Computed values

CuAgZnZrSe$_4$ [C2] / PET-OMat-S (machine-learned potential) / alloy formation enthalpy from the Fmm2 parent compounds Cu$_2$ZnZrSe$_4$ and Ag$_2$ZnZrSe$_4$: 1.413 meV atom⁻¹